* Ta at the coincidence interface of Rh(111) with Ta-terminated WC-type TaN(0001), most stable site, one solute atom per 1.00 nm², matched at 16:13 surface cells, rotated by 13.9°, TaN strained by 1.5% and 1.5%: r2SCAN (remark: an idealized interface, with no sites tried inside the TaN) shortest Ta-Rh distance from the solute 2.66 Å, Bader charge of the Ta solute 1.59 e, Hirshfeld magnetic moment of the Ta solute 0.00 μB, Voronoi volume of the Ta solute 13.9 Å³